{"formula": "As1 N1 Ti2(11-20) surface", "sg": "R3m", "case": "7.8 Å film", "xc": "LDA", "density of states within about 0.2 eV of the Fermi energy [states/eV per atom]": 0.509}
{"formula": "triiron aluminide", "sg": "P63/mmc", "xc": "r2SCAN", "density of states within about 0.2 eV of the Fermi energy [states/eV per atom]": 0.535, "DOS spin polarization near EF [%]": -30.96, "maximum local spin moment [Bohr magnetons]": 2.615, "expt.": "Fe3Al (D03, Fm-3m): ordered moment 2.14 μB (for Fe, the other Fe site, not Fe1)"}
{"formula": "In1 N1 Ti3(100) surface", "sg": "C2/m", "case": "8.9 Å film", "xc": "PBEsol", "density of states within about 0.2 eV of the Fermi energy [states/eV per atom]": 0.959}
{"formula": "BaAu2Sn2", "sg": "P4/nmm", "xc": "vdW-DF3-opt2", "remark": "doubtful", "density of states within about 0.2 eV of the Fermi energy [states/eV per atom]": 0.485}
{"formula": "Ag1 Cu5 Pt4(101) surface", "sg": "P4/mmm", "case": "10.8 Å film", "xc": "PBEsol", "density of states within about 0.2 eV of the Fermi energy [states/eV per atom]": 0.759}
{"formula": "N1 Zr2(10-10) surface", "sg": "P-3m1", "case": "14.1 Å film", "xc": "WC", "density of states within about 0.2 eV of the Fermi energy [states/eV per atom]": 1.107}
{"formula": "Ge1 S4 Sc5(110) surface", "sg": "I4/m", "case": "11.7 Å film", "xc": "r²SCAN+D3(BJ)-ATM", "density of states within about 0.2 eV of the Fermi energy [states/eV per atom]": 0.493}
{"formula": "Ca8 Pd6 Sr1(0001) surface", "sg": "R-3", "case": "12.0 Å film", "xc": "PBEsol", "density of states within about 0.2 eV of the Fermi energy [states/eV per atom]": 0.458}
{"formula": "Au1 Cu3 In1(001) surface", "sg": "Imma", "case": "19.1 Å film", "xc": "r2SCAN", "density of states within about 0.2 eV of the Fermi energy [states/eV per atom]": 0.282}
{"formula": "Ir2 Mn1 Ni6(001) surface", "sg": "P-1", "case": "10.8 Å film", "xc": "LDA", "remark": "not the ground state", "density of states within about 0.2 eV of the Fermi energy [states/eV per atom]": 1.814, "DOS spin polarization near EF [%]": -7.91, "maximum local spin moment [Bohr magnetons]": 2.607}
{"formula": "Al12 Ti1(001) surface", "sg": "Im-3", "case": "3.8 Å film", "xc": "r2SCAN", "density of states within about 0.2 eV of the Fermi energy [states/eV per atom]": 0.652}
{"formula": "Al1 Ru2 W1(110) surface", "sg": "Fm-3m", "case": "4.3 Å film", "xc": "r2SCAN", "density of states within about 0.2 eV of the Fermi energy [states/eV per atom]": 0.499}
{"formula": "Cr8Ru5", "case": "(10-11) film, about 8 Å thick, with Mo for the outermost Cr", "xc": "HISS", "density of states within about 0.2 eV of the Fermi energy [states/eV per atom]": 0.627}
{"formula": "Ag2 Cu1 In1 Se4", "sg": "I-42m", "xc": "r²SCAN+SOC", "density of states within about 0.2 eV of the Fermi energy [states/eV per atom]": 0.525}
{"formula": "Co1 Cu1 Sn2(11-20) surface", "sg": "P-6m2", "case": "8.0 Å film", "xc": "HSE06", "density of states within about 0.2 eV of the Fermi energy [states/eV per atom]": 0.373, "DOS spin polarization near EF [%]": 18.06, "maximum local spin moment [Bohr magnetons]": 1.931}
{"formula": "Mo2 Ta2 W3", "case": "slab model of the (10-11) surface, about 11 Å thick (on the ordered crystal's own axes), with Ti for the outermost Ta", "xc": "HSE06", "density of states within about 0.2 eV of the Fermi energy [states/eV per atom]": 0.548}